DFT results

Within PBEsol+U, a two-dimensional crystal of NiV2O6 (under an in-plane biaxial strain of +1%) is found to have a VBM depth below vacuum of 6.7 eV.

Within HSE06 hybrid DFT, a two-dimensional crystal of BiCl3 is found to have a VBM depth below vacuum of 8.5 eV.

A two-dimensional crystal of Bi2Te3 (under an in-plane biaxial strain of -1%) was studied in DFT (PBE), where its VBM depth below vacuum equals 5.4 eV.

Within r2SCAN meta-GGA, a sheet of MgP2SnS6 (-0.8% biaxial strain in its plane) is found to have a VBM depth below vacuum of 5.8 eV.

A sheet of Sn2SSe3 was studied in DFT (PBE) (remark: doubtful), where its VBM depth below vacuum equals 6.1 eV.

Within HSE06@PBE, a sheet of WS2 (+0.5% uniaxial strain in its plane, at right angles to a shortest lattice vector) is found to have a VBM depth below vacuum of 5.9 eV.

A sheet of BiSbS3 was studied in SCAN, where its VBM depth below vacuum equals 6.0 eV.

A two-dimensional crystal of TiSe2 (lattice parameters set to SnSe2 values) was studied in DFT (PBE), where its VBM depth below vacuum equals 5.7 eV.

A two-dimensional crystal of MoS2 (uniaxial ΔL/L0 = -0.8% along the in-plane direction orthogonal to a shortest lattice vector) was studied in HSE06@PBE, where its VBM depth below vacuum equals 6.1 eV.

Within DFT (PBE), a sheet of Bi2Sb2SeS3Te2 (remark: doubtful) is found to have a VBM depth below vacuum of 5.8 eV.

Within HSE06 hybrid DFT, a two-dimensional crystal of GeS2 (under an in-plane biaxial strain of +0.8%) is found to have a VBM depth below vacuum of 6.5 eV.

A two-dimensional crystal of WMoSe4 (+2.25% uniaxial strain along the shortest lattice vector) was studied in DFT (PBE), where its VBM depth below vacuum equals 5.2 eV.

A two-dimensional crystal of Bi2Al2As3Br3 was studied in rVV10 (remark: doubtful), where its VBM depth below vacuum equals 5.3 eV.

A two-dimensional crystal of BiSbTe3 was studied in DFT (PBE), where its VBM depth below vacuum equals 5.1 eV.

A sheet of Sn3V2O8 (+3.6% biaxial strain in its plane) was studied in DFT (PBEsol), where its VBM depth below vacuum equals 5.7 eV.

A two-dimensional crystal of In3Se2S (under an in-plane biaxial strain of +1%) was studied in DFT (PBEsol) (remark: doubtful), where its VBM depth below vacuum equals 6.1 eV.